Calculated properties

Calculations on monoclinic Sr2MgTeO6 in C2/m, #12 with G0W0 with the Bethe-Salpeter equation (from r²SCAN) yield a calculated optical band gap (G0W0-BSE) of 5.09 eV, an energy of the lowest-lying direct excitonic state at the G₀W₀+BSE level of 5.09 eV and a calculated exciton binding energy included in the optical gap of 0.51 eV. With HSE06, as a correction to r²SCAN, we obtain for the (110) surface of Cd(IO3)F in P212121 an E_vac − EC (HSE06) of 2.67 eV and an IP (HSE06) of 8.10 eV. Calculations on cubic Pb2MgWO6 in Fm-3m, #225 with hybrid DFT (HSE06) yield a calculated direct band gap of 3.83 eV. With DFT (r2SCAN), we obtain for orthorhombic WMo in Cmmm, #65 a calculated VBM–CBM gap of 0.00 eV.